DFT-r2SCAN predicts that Na2Sc2Si3O10 (No. 2) has a net spin moment of 0.00 μB/atom. DFT-r2SCAN predicts that Mo6SbS8 (No. 148) has a net spin moment of 0.00 μB/atom. r2SCAN+rVV10 gives rock-salt InN (Fm-3m) a net spin moment of 0.00 μB/atom. r2SCAN+rVV10 predicts that Ca6MoH12 (calcium molybdenum hydride) (No. 148) has a net spin moment of 0.06 μB/atom. r2SCAN+rVV10 predicts that SrBi2O6 (strontium bismuth oxide) (No. 162) has a net spin moment of 0.00 μB/atom. r2SCAN+rVV10 gives CsRb2BN2 (No. 139) a net spin moment of 0.00 μB/atom. DFT-r2SCAN predicts that La2Os2I (lanthanum osmium iodide) (No. 187) has a net spin moment of 0.00 μB/atom. DFT-r2SCAN predicts that Pt3Cu2Zn intermetallic (No. 65) has a net spin moment of 0.00 μB/atom. DFT-r2SCAN predicts that AcRh6GaGe3 (actinium rhodium gallium germanide) (No. 107) has a net spin moment of 0.00 μB/atom. DFT-r2SCAN predicts that Ta2S (tantalum sulfide) (No. 129) has a net spin moment of 0.00 μB/atom. r2SCAN+rVV10 predicts that TiSiSe (No. 139) (remark: the magnetic order is undecided) has a net spin moment of 0.06 μB/atom. DFT-r2SCAN predicts that Ba2PdAu intermetallic (No. 11) has a net spin moment of 0.00 μB/atom. r2SCAN+U gives copper(I) vanadate (No. 121) a net spin moment of 0.00 μB/atom. r2SCAN+rVV10 predicts that ZnGaAsI (No. 164) has a net spin moment of 0.00 μB/atom. r2SCAN+rVV10 predicts that Ag2S (P212121) has a net spin moment of 0.00 μB/atom. DFT-r2SCAN predicts that AcZrTa5W3 intermetallic (No. 129) has a net spin moment of 0.00 μB/atom.